We ran r²SCAN on an added Ni atom in a-InGaZnO4 (charge +3, mean over cells) (remark: a learned potential made the glass) and found that its Bader charge of Ni (at the start of migration) is 1.41 e, its net spin moment (at the start of migration) is 1 μB, its distance from Ni to its nearest atom (at the start of migration) is 1.83 Å and its strain energy of the glass (at the start of migration) is 5.13 eV.
When a surface Ni atom (bonded to 4 Si, and to Ti of the adsorbate; 0.1 Å below the adsorbate-free surface's top heavy atom) beside intact adsorbed Ti(OMe)4 on clean (010) face of orthorhombic NiSi (Pnma, shortest axis b) (coverage 0.89 per nm²) is calculated with r²SCAN on r²SCAN+rVV10 geometries (remark: the thin slab distorts; the surface is metastable, as it has a lower form; partly dissociated, with a bond stretched by over 18%), the Bader charge of Ni (ground state) is -0.80 e and the Bader charge of Ni (with the core hole, counting its charge) is -0.40 e.
When the point defect Ni_i in cubic wolfram (space group Pm-3n) is calculated with r²SCAN, the Bader charge of Ni is -0.90 e, the magnetic moment of Ni is 0 μB, the relaxation volume is 14.9 Å³ and the shortest Ni-W distance is 2.20 Å.
When an added Ni atom in a-As2Se3 (charge +1, mean over cells) is calculated with r²SCAN (remark: a learned potential made the glass; the guest binds to a flaw of the glass in some cells), the Bader charge of Ni (at the start of migration) is 0.46 e, the net spin moment (at the start of migration) is 1 μB, the distance from Ni to its nearest atom (at the start of migration) is 2.33 Å and the strain energy of the glass (at the start of migration) is 0.94 eV.
When an extra Ni atom in densified amorphous SiO2 (charge +1, mean over cells) is calculated with r²SCAN (remark: the glass is a bond-switching model), the Bader charge of Ni (at the transition state of migration) is 0.77 e, the net spin moment (at the transition state of migration) is 1 μB, the distance from Ni to its nearest atom (at the transition state of migration) is 2.01 Å and the strain energy of the glass (at the transition state of migration) is 0.66 eV.
When an extra Ni atom in amorphous MgSiO3 (charge +1, mean over cells' lowest sites) is calculated with r²SCAN (remark: a learned potential made the glass), the Bader charge of Ni is 0.69 e and the net spin moment is 1 μB.
When an added Ni atom in a-Al2SiO5 (charge +2, mean over cells' lowest sites) is calculated with r²SCAN (remark: a learned potential made the glass), the Bader charge of Ni is 1.31 e and the net spin moment is 2 μB.